Simulation summary

| Crystal | Space group | Method | Mean atomic volume [Å³/atom] |
|---|---|---|---|
| Ag2O4ScY | Pbcm, No. 57 | DFT (r2SCAN) | 15 |
| Cu2O4Si | I4_1/a, No. 88 | DFT (r2SCAN) | 11 |
| B2Ba3 | I4/mmm, No. 139 | DFT (r2SCAN) | 41 |
| Ge3MoN3 | P-1 | DFT (r2SCAN) | 14 |
| F14H4NRbSi | I-4, No. 82 | DFT (r2SCAN) | 12 |
| Al6Ca10N30Si13 | P1, No. 1 | DFT (r2SCAN) | 12 |
| BeMn3O4 | Pmn2_1, No. 31 | r2SCAN+U | 11 |